DFT results

[PBEsol] Al1 In1 N3 Y1 [I4mm]: hole effective mass m_h* harmonically averaged over directions = 0.301 m_e
[PBE] InAl2N3 [Cmc21], +1% biaxial strain in the (001) plane: hole effective mass m_h* harmonically averaged over directions = 0.570 m_e, strain energy per atom = 2.638 meV per atom, direction-averaged in-plane stress σ_ip (positive for tension) = 3.543 GPa
[r²SCAN] Ge3Si5 [Amm2], +2% biaxial strain in the (100) plane, other dimensions held: hole effective mass m_h* harmonically averaged over directions = 0.159 m_e
[PBE] O5 Ti1 W1 [Pmc2₁], (001) biaxial strain, ε_∥ = +2%, ε_⊥ = 0 (remark: doubtful): hole effective mass m_h* harmonically averaged over directions = 4.320 m_e
[r²SCAN+rVV10] Sn3S5Se [P3m1], at 0.5 GPa: hole effective mass m_h* harmonically averaged over directions = 0.563 m_e
[r²SCAN] ZrSiO4 [Cmmm], at 3 GPa: hole effective mass m_h* harmonically averaged over directions = 1.670 m_e
[SCAN] S [P3221], at 3 GPa: hole effective mass m_h* harmonically averaged over directions = 0.535 m_e
[optB88-vdW] Ga2ScBN4 [P3m1]: hole effective mass m_h* harmonically averaged over directions = 0.707 m_e
[PW91] Mg1 Ni1 O2 [R3̄m] (remark: doubtful): hole effective mass m_h* harmonically averaged over directions = 4.472 m_e
[SCAN] Hf1 O6 Pb2 Zr1 [Fm3̄m], keeping the Pb₂HfTiO₆ lattice: hole effective mass m_h* harmonically averaged over directions = 0.435 m_e
[GLLB-SC] B2 N3 Sc1 [Fmm2]: hole effective mass m_h* harmonically averaged over directions = 1.655 m_e
[LDA] S1 Se1 W1 [Cm], biaxially strained by -0.8% in the (100) plane: hole effective mass m_h* harmonically averaged over directions = 0.782 m_e